First-principles data

At the DFT (r2SCAN) level, tetragonal ordered Mg₀.₇₅Zn₀.₂₅Pt₃ in P4/mmm, no. 123 shows a formation energy of -0.56 eV per atom.

According to DFT (r2SCAN), Ba3Pd8Ag in R3m has a formation energy of -0.47 eV per atom.

According to r2SCAN+rVV10, monoclinic Rb₃GdP₂S₈ in P2₁, no. 4 has a formation energy of -1.26 eV per atom.

According to DFT (r2SCAN), trigonal Np₂Se in P3̄m1, no. 164 has a formation energy of -1.05 eV per atom.

According to DFT (r2SCAN), La2AgZn4Al3 in P-4m2 has a formation energy of -0.42 eV per atom.

According to DFT (r2SCAN), orthorhombic CdV₂O₆ in Pbcn, no. 60 has a formation energy of -2.28 eV per atom.

At the DFT (r2SCAN) level, orthorhombic YSc₂Ga₄ in Immm, no. 71 shows a formation energy of -0.71 eV per atom.

At the r2SCAN+U level, TaV2O6 in P1 shows a formation energy of -2.71 eV per atom.

According to DFT (r2SCAN), orthorhombic La₄PdGe₃ in Pmm2, no. 25 has a formation energy of -0.88 eV per atom.

According to DFT (r2SCAN), NiRu2Ir2 in C2/c has a formation energy of 0.02 eV per atom.

At the r2SCAN+U level, tetragonal CrTiGeO₆ in P4₂nm, no. 102 shows a formation energy of -2.38 eV per atom.

At the DFT (r2SCAN) level, monoclinic NbV₂Al₂ in C2/m, no. 12 shows a formation energy of -0.24 eV per atom.

According to DFT (r2SCAN), hexagonal Mg₃Rh₃Ga₂B in P6̄2m, no. 189 has a formation energy of -0.51 eV per atom.

According to DFT (r2SCAN), tetragonal Zn₄TeSe₂S in I4̄2m, no. 121 has a formation energy of -0.79 eV per atom.

According to r2SCAN+rVV10, monoclinic RbSnPS₄ in P2₁/m, no. 11 has a formation energy of -0.75 eV per atom.

At the r2SCAN+rVV10 level, triclinic C₁₀H₁₅As₅Cu₂FeI₂ in P1̄, no. 2 shows a formation energy of -0.10 eV per atom.

According to DFT (r2SCAN), orthorhombic Ag₂TiGeO₅ in Cmc2₁, no. 36 has a formation energy of -1.69 eV per atom.

According to DFT (r2SCAN), NbIrGa in P-62m has a formation energy of -0.64 eV per atom.

At the DFT (r2SCAN) level, Y2MgZn6 in P-3m1 shows a formation energy of -0.29 eV per atom.

At the DFT (r2SCAN) level, trigonal Cs₃AcTa₂O₈ in P3̄m1, no. 164 shows a formation energy of -2.88 eV per atom.

According to DFT (r2SCAN), YCuZn4 in Pmma has a formation energy of -0.28 eV per atom.

According to DFT (r2SCAN), BaCu2Al9 in I41/amd has a formation energy of -0.16 eV per atom.

At the r2SCAN+rVV10 level, monoclinic SrLaBi₂S₆ in P2₁/c, no. 14 shows a formation energy of -1.39 eV per atom.

At the DFT (r2SCAN) level, monoclinic Na₃LaU₂S₆ in C2/m, no. 12 shows a formation energy of -1.88 eV per atom.